| crystal | space group | case | functional | remark | theoretical band gap [eV] | measured |
|---|---|---|---|---|---|---|
| rhombohedral GaAl6P4As3 | R3m | (11-20) in-plane biaxial strain of +2% | r2SCANh | - | 2.0 | - |
| tetragonal KLiHgTe2 | I-4m2 | - | HSE06 | - | 1.3 | - |
| SrCuAsF | P4/nmm | +2.25% shear strain between [100] and [001] | PBEsol | - | 0.0 | - |
| CdZn3Te4 | R3m | - | GW (G₀W₀@r2SCAN) | - | 2.2 | - |
| cubic diplatinum silicide | Fm-3m | - | HSE06 | - | 0.0 | - |
| cubic YAgSn | F-43m | - | rev-vdW-DF2 | - | 0.0 | - |
| orthorhombic H2HgNCl | Pmma | uniaxial strain ε = +0.5% along [010] | HSE06+D3 | - | 3.9 | - |
| Sr2CuZn | R3m | - | r2SCAN | - | 0.0 | - |
| Ca2Cl3F | Pmn21 | - | PBEsol | - | 4.6 | - |
| AuAsO4 | C2/c | on the lattice of AuPO4 | r2SCANh | - | 3.3 | - |
| 6H-zinc(II) sulfide | - | P = 3 GPa | r2SCANh | - | 3.6 | ZnS (6H, P63mc) at ambient pressure: band gap 3.84 eV |
| AgP3O6 | P2/m | - | HSE06 | - | 2.1 | - |
| wolframite nickel(II) tungstate | - | (001) in-plane biaxial strain of +1% | PBEsol+U | not the ground state | 2.4 | unstrained NiWO4 (wolframite, P2/c): band gap 2.97 eV |
| tetragonal Ta2W2Nb | I4mm | - | TM | - | 0.0 | - |
| rhombohedral CaYTeSe | R3m | - | LDA | - | 0.0 | - |
| TiZnB | P-3m1 | - | HSE06 | - | 0.0 | - |
| cubic ScIr3 | Pm-3m | keeping the TiIr3 lattice | mBEEF | - | 0.0 | - |
| TiIrCuGa | F-43m | - | HSE06 | - | 0.0 | - |
| orthorhombic Ti2RuSi2 | Immm | (001) in-plane biaxial strain of +1.6% | r2SCAN | - | 0.0 | - |
| CdZn4Se4Te | R3m | -0.8% biaxial strain in the (11-20) plane | HSE06 | - | 0.7 | - |
| Nb2W3Mo4 | P-3m1 | +0.5% biaxial strain in the (0001) plane | HISS | - | 0.0 | - |
| cubic HgInBr | F-43m | keeping the HgInI lattice | HSE06 | - | 2.0 | - |
| C15 YIr2 | Fd-3m | - | PBEsol+SOC | - | 0.0 | band gap 0 eV (a metal, no gap) |
| monoclinic hafnium germanate | C2/m | - | r2SCAN | - | 4.3 | - |